crystal; space group; case; method; remark; substitution energy [eV]
D019 Co3Nb; -; tungsten substitutional on niobium, 1 out of 6; SevenNet-l3i5 (machine-learned potential); -; 0.15
HfTiC; Cmmm; Ag substituting for Ti, 1 in 8; GGA-PBEsol; -; 2.76
WNbS2Se2; P3m1; Bi substituting for Nb, 1 in 4; LDA; doubtful: it includes the strain energy of another functional's geometry; 4.83
AlGa5N6; R3; arsenic substitutional on nitrogen (site 2 of 4), 1 out of 24; LDA; doubtful: it includes the strain energy of another functional's geometry; 3.74
ordered WSe0.5Te1.5; P3m1; iodine substitutional on tellurium (site 3 of 3), 1 out of 12; PET-OMat-S (machine-learned potential); doubtful: it includes the strain energy of another functional's geometry; 0.90
Bi3Pt2Sb; R-3; cadmium substitutional on antimony, 1 out of 4; r²SCAN; -; 1.06
Os2Zr; P63/mmc; hafnium substitutional on zirconium, 1 out of 12; PET-OMat-S (machine-learned potential); -; -0.02
LiPt2; Fd-3m; magnesium substitutional on lithium, 1 out of 8; LDA; doubtful: it includes the strain energy of another functional's geometry; -1.01
MoS2Te2Ti; P3m1; phosphorus substitutional on sulfur (next to 3 Mo), 1 out of 8; MACE-MPA-0 (machine-learned potential); doubtful: it includes the strain energy of another functional's geometry; 1.08
ordered Ga0.5Al0.5N; Pmc21; boron substitutional on gallium, 1 out of 8; GGA-PBEsol; doubtful: it includes the strain energy of another functional's geometry; 0.19
zinc blende CdSe; F-43m; manganese substitutional on cadmium, 1 out of 16; GGA-PBEsol; -; 0.60
Li6F5Cl; P2/m; O substituting for F (site 2 of 3), 1 in 10; revPBE; doubtful: it includes the strain energy of another functional's geometry; 4.10